RPBE on rescaled r2SCAN geometries predicts that a freestanding 0.21 nm thick membrane with (100) surface orientation, made of dimolybdenum nitride (I41/amd, #141) (1 monolayer, 300 K, transport along [001]) (remark: not checked against measurements) has a width-normalized ballistic conductance of 2.53 G₀/nm, a ballistic conductance normalised to cross-sectional area of 0.916 ×10¹⁵ S/m², a ratio of ballistic conductance per cross-sectional area to that of the bulk of 1.06, a relative conductivity σ/σ_bulk (constant-τ approximation, same τ for both) of 1.07 and a percentage of ballistic conductance from the spin channel that dominates transport of 50 %. PBEsol on rescaled r2SCAN geometries predicts that a freestanding 1.65 nm thick membrane with (101) surface orientation, made of diplatinum silicide (I4/mmm, #139) (slab of 15 atomic planes cleaved to leave Pt 0.82 Å above the underlying Si plane on each face, conduction along [010] at 300 K) (remark: not checked against measurements) has a conductance per unit width in the ballistic limit (Fermi energy shifted by -0.2 eV) of 9.78 G₀/nm, a conductance per unit width in the ballistic limit (Fermi energy shifted by -0.1 eV) of 9.71 G₀/nm, a conductance per unit width in the ballistic limit (Fermi energy shifted by +0.1 eV) of 9.44 G₀/nm and a conductance per unit width in the ballistic limit (Fermi energy shifted by +0.2 eV) of 9.51 G₀/nm. PBEsol + non-self-consistent spin-orbit coupling on rescaled r2SCAN geometries predicts that a freestanding 3.09 nm thick membrane with (101) surface orientation, made of Os2Al3 (I4/mmm, #139) (atomic layers: 51, termination: Al on both faces, as-cut spacing to next Al layer: 0.59 Å, temperature: 300 K, transport direction: [010]) (remark: not checked against measurements; functionals differ widely on its moments; run without spin, though it may be magnetic) has a width-normalized ballistic conductance of 20.9 G₀/nm, a ballistic conductance normalised to cross-sectional area of 0.524 ×10¹⁵ S/m², a ratio of ballistic conductance per cross-sectional area to that of the bulk of 0.927 and a relative conductivity σ/σ_bulk (constant-τ approximation, same τ for both) of 0.746. r²SCAN predicts that a freestanding 1.05 nm thick membrane with (0001) surface orientation, made of vanadium disilicide (P6222, #180) (at 300 K, for charge transport in the [10-10] direction in a slab of 5 atomic planes) (remark: not checked against measurements; magnetic here, unlike the bulk, perhaps spuriously) has a conductance per unit width in the ballistic limit (Fermi energy shifted by -0.2 eV) of 3.94 G₀/nm, a conductance per unit width in the ballistic limit (Fermi energy shifted by -0.1 eV) of 3.77 G₀/nm, a conductance per unit width in the ballistic limit (Fermi energy shifted by +0.1 eV) of 4.67 G₀/nm and a conductance per unit width in the ballistic limit (Fermi energy shifted by +0.2 eV) of 5.06 G₀/nm. r²SCAN predicts that a freestanding 3.14 nm thick membrane with (001) surface orientation, made of iridium monosilicide (Pnma, #62) (slab of 40 atomic planes cleaved to leave Si 0.89 Å above the underlying Ir plane on each face, conduction along [100] at 300 K) (remark: not checked against measurements) has a conductance per unit width in the ballistic limit (Fermi energy shifted by -0.2 eV) of 7.59 G₀/nm, a conductance per unit width in the ballistic limit (Fermi energy shifted by -0.1 eV) of 6.39 G₀/nm, a conductance per unit width in the ballistic limit (Fermi energy shifted by +0.1 eV) of 5.37 G₀/nm and a conductance per unit width in the ballistic limit (Fermi energy shifted by +0.2 eV) of 5.57 G₀/nm. PBEsol on rescaled r2SCAN geometries gives a freestanding 0.72 nm thick membrane with (100) surface orientation, made of triniobium aluminide (Pm-3n, #223) (thickness: 5 atomic layers, termination: Al/Nb on each face, T = 300 K, J ∥ more conductive in-plane <100> axis) (remark: not checked against measurements; functionals differ widely on its moments) a conductance per unit width in the ballistic limit (Fermi energy shifted by -0.2 eV) of 7.44 G₀/nm, a conductance per unit width in the ballistic limit (Fermi energy shifted by -0.1 eV) of 7.26 G₀/nm, a conductance per unit width in the ballistic limit (Fermi energy shifted by +0.1 eV) of 3.71 G₀/nm and a conductance per unit width in the ballistic limit (Fermi energy shifted by +0.2 eV) of 3.20 G₀/nm. PBEsol on rescaled r2SCAN geometries gives a freestanding 3.01 nm thick membrane with (0001) surface orientation, made of titanium (P63/mmc, #194) (at 300 K, for charge transport in the [11-20] direction in a slab of 13 atomic planes) (remark: not checked against measurements; functionals differ widely on its moments) a conductance per unit width in the ballistic limit (Fermi energy shifted by -0.2 eV) of 25.9 G₀/nm, a conductance per unit width in the ballistic limit (Fermi energy shifted by -0.1 eV) of 27.6 G₀/nm, a conductance per unit width in the ballistic limit (Fermi energy shifted by +0.1 eV) of 32.9 G₀/nm and a conductance per unit width in the ballistic limit (Fermi energy shifted by +0.2 eV) of 40.7 G₀/nm. GGA-PBEsol gives a freestanding 0.68 nm thick membrane with (111) surface orientation, made of platinum (Fm-3m, #225) (3 layers of atoms, upper face decorated with ordered nitrogen adatoms (7.5 nm⁻²), J ∥ [10-1], T = 300 K) (remark: not checked against measurements; the adsorbed layer is unstable against desorbing as molecules) a conductance per unit width in the ballistic limit (Fermi energy shifted by -0.2 eV) of 10.3 G₀/nm, a conductance per unit width in the ballistic limit (Fermi energy shifted by -0.1 eV) of 9.99 G₀/nm, a conductance per unit width in the ballistic limit (Fermi energy shifted by +0.1 eV) of 7.79 G₀/nm and a conductance per unit width in the ballistic limit (Fermi energy shifted by +0.2 eV) of 7.52 G₀/nm. PBEsol + non-self-consistent spin-orbit coupling on rescaled r2SCAN geometries predicts that a freestanding 0.42 nm thick membrane with (110) surface orientation, made of OsAl (Pm-3m, #221) (at 300 K, for charge transport in the [1-10] direction in a slab of 2 atomic planes) (remark: not checked against measurements) has a conductance per unit width in the ballistic limit (Fermi energy shifted by -0.2 eV) of 6.11 G₀/nm, a conductance per unit width in the ballistic limit (Fermi energy shifted by -0.1 eV) of 5.58 G₀/nm, a conductance per unit width in the ballistic limit (Fermi energy shifted by +0.1 eV) of 4.82 G₀/nm and a conductance per unit width in the ballistic limit (Fermi energy shifted by +0.2 eV) of 4.59 G₀/nm. RPBE on rescaled r2SCAN geometries predicts that a freestanding 0.72 nm thick membrane with (110) surface orientation, made of ScAl (Pm-3m, #221) (at 300 K, for charge transport in the [1-10] direction in a slab of 3 atomic planes) (remark: not checked against measurements) has a width-normalized ballistic conductance of 5.66 G₀/nm, a ballistic conductance normalised to cross-sectional area of 0.606 ×10¹⁵ S/m², a ratio of ballistic conductance per cross-sectional area to that of the bulk of 1.56 and a relative conductivity σ/σ_bulk (constant-τ approximation, same τ for both) of 1.04. r²SCAN gives a freestanding 1.86 nm thick membrane with (101) surface orientation, made of Ru2Al3 (I4/mmm, #139) (atomic layers: 31, termination: Al on both faces, as-cut spacing to next Al layer: 0.58 Å, temperature: 300 K, transport direction: [1-1-1]) (remark: not checked against measurements) a width-normalized ballistic conductance of 6.38 G₀/nm, a ballistic conductance normalised to cross-sectional area of 0.265 ×10¹⁵ S/m², a ratio of ballistic conductance per cross-sectional area to that of the bulk of 0.811 and a relative conductivity σ/σ_bulk (constant-τ approximation, same τ for both) of 0.547. PBEsol on rescaled r2SCAN geometries predicts that a freestanding 1.13 nm thick membrane with (112) surface orientation, made of niobium arsenide (I41md, #109) (thickness: 10 atomic layers, non-equivalent faces, top termination: Nb, top-side adsorbate: H (ordered, 3.2 atoms/nm²), T = 300 K, J ∥ [1-10]) (remark: not checked against measurements; functionals differ widely on its moments) has a width-normalized ballistic conductance of 2.88 G₀/nm, a ballistic conductance normalised to cross-sectional area of 0.199 ×10¹⁵ S/m², a ratio of ballistic conductance per cross-sectional area to that of the bulk of 3.23, a relative conductivity σ/σ_bulk (constant-τ approximation, same τ for both) of 1.13 and a G_bal/G_bal,clean along the same crystal direction of 0.810. PBEsol on rescaled r2SCAN geometries predicts that a freestanding 1.1 nm thick membrane with (100) surface orientation, made of tantalum nitride (Fm-3m, #225) (at 300 K, for charge transport in the [011] direction in a slab of 5 atomic planes) (remark: not checked against measurements) has a width-normalized ballistic conductance of 17.2 G₀/nm, a ballistic conductance normalised to cross-sectional area of 1.22 ×10¹⁵ S/m², a ratio of ballistic conductance per cross-sectional area to that of the bulk of 0.731 and a relative conductivity σ/σ_bulk (constant-τ approximation, same τ for both) of 0.531. PBEsol on rescaled r2SCAN geometries gives a freestanding 0.38 nm thick membrane with (101) surface orientation, made of ditungsten nitride (I41/amd, #141) (6-atomic-layer slab, W-terminated on both sides, each cut 0.94 Å above the next N/W layer, transport along [010] at 300 K) (remark: not checked against measurements) a conductance per unit width in the ballistic limit (Fermi energy shifted by -0.2 eV) of 3.22 G₀/nm, a conductance per unit width in the ballistic limit (Fermi energy shifted by -0.1 eV) of 3.03 G₀/nm, a conductance per unit width in the ballistic limit (Fermi energy shifted by +0.1 eV) of 3.57 G₀/nm and a conductance per unit width in the ballistic limit (Fermi energy shifted by +0.2 eV) of 3.51 G₀/nm. RPBE on rescaled r2SCAN geometries gives a freestanding 0.62 nm thick membrane with (110) surface orientation, made of cobalt monosilicide (P213, #198) (Si-terminated 12-layer film, both faces cut 0.58 Å above the next Co/Si layer, one-sided ordered H adsorption of 3.7 atoms/nm² on top, at 300 K, conduction along [001]) (remark: not checked against measurements; functionals differ widely on its moments) a width-normalized ballistic conductance of 2.43 G₀/nm, a ballistic conductance normalised to cross-sectional area of 0.300 ×10¹⁵ S/m², a ratio of ballistic conductance per cross-sectional area to that of the bulk of 3.97, a relative conductivity σ/σ_bulk (constant-τ approximation, same τ for both) of 4.34, a majority-spin ballistic conductance fraction G_maj/(G_maj + G_min) of 59 % and a G_bal/G_bal,clean along the same crystal direction of 0.840. PBEsol + non-self-consistent spin-orbit coupling on rescaled r2SCAN geometries predicts that a freestanding 0.59 nm thick membrane with (001) surface orientation, made of tantalum arsenide (I41md, #109) (asymmetric slab of 4 atomic layers, ordered O adlayer (8.4 atoms/nm²) on the Ta-terminated top surface, 300 K, transport along the higher-conductivity in-plane <100> direction) (remark: not checked against measurements) has a conductance per unit width in the ballistic limit (Fermi energy shifted by -0.2 eV) of 3.88 G₀/nm, a conductance per unit width in the ballistic limit (Fermi energy shifted by -0.1 eV) of 4.17 G₀/nm, a conductance per unit width in the ballistic limit (Fermi energy shifted by +0.1 eV) of 4.26 G₀/nm and a conductance per unit width in the ballistic limit (Fermi energy shifted by +0.2 eV) of 4.30 G₀/nm.